Q: What does DFT (r2SCAN) give for V4WRu intermetallic in Cmmm?
A: The maximum first-shell bond length around tungsten is 2.610 angstrom.

Task: estimate the hybrid DFT (HSE06) result for the tungsten aluminum oxide WAlO4 in C2/m (-0.5% biaxial strain parallel to (010)).
Answer: maximum first-shell bond length around tungsten 2.021 angstrom and strain component in the direction normal to (010) 0.326 %

Q: What does r2SCAN+rVV10 give for the tungsten titanium molybdenum telluride WTiMo2Te8 in Pmm2 (at 0.5 gigapascals)?
A: The maximum first-shell bond length around tungsten is 2.727 angstrom and the volume change is -1.532 %.

Task: estimate the hybrid DFT (HSE06) result for monoclinic nickel tungsten oxide (+1.5% biaxial strain parallel to (100)) (remark: not the ground state).
Answer: maximum first-shell bond length around tungsten 2.126 angstrom and strain component in the direction normal to (100) -1.397 %

Task: estimate the r2SCAN+rVV10 result for W2SeS2Te in Cm (-1% uniaxial strain along [001]).
Answer: maximum first-shell bond length around tungsten 2.714 angstrom and mean ε_trans 0.164 %

Q: What does DFT (r2SCAN) give for W3Ta8Mo intermetallic in Immm (at 16 gigapascals)?
A: The maximum first-shell bond length around tungsten is 2.780 angstrom and the volume change is -5.867 %.

Task: estimate the DFT (r2SCAN) result for TiWPtAl3 intermetallic in Amm2 (-2% uniaxial strain parallel to [010]).
Answer: maximum first-shell bond length around tungsten 3.028 angstrom and mean ε_trans 0.787 %

Task: estimate the DFT (r2SCAN) result for W2RuNi intermetallic in Pmm2 (-1% uniaxial strain parallel to [001]).
Answer: maximum first-shell bond length around tungsten 2.763 angstrom and mean ε_trans 0.309 %

Task: estimate the DFT (r2SCAN) result for W3Rh5 intermetallic in Amm2 (at 4.5 gigapascals).
Answer: maximum first-shell bond length around tungsten 2.793 angstrom and volume change -1.395 %

Task: estimate the DFT (r2SCAN) result for WCo intermetallic in Pmma (+1.5% biaxial strain parallel to (001)).
Answer: maximum first-shell bond length around tungsten 2.748 angstrom and strain component in the direction normal to (001) -1.101 %

Q: What does DFT (r2SCAN) give for W4Nb3Mo intermetallic in Cm (+1.5% biaxial strain parallel to (001))?
A: The maximum first-shell bond length around tungsten is 2.827 angstrom and the strain component in the direction normal to (001) is -1.406 %.

Q: What does DFT (r2SCAN) give for orthorhombic tungsten monoboride (+0.5% uniaxial strain parallel to [001])?
A: The maximum first-shell bond length around tungsten is 2.482 angstrom and the mean ε_trans is -0.140 %.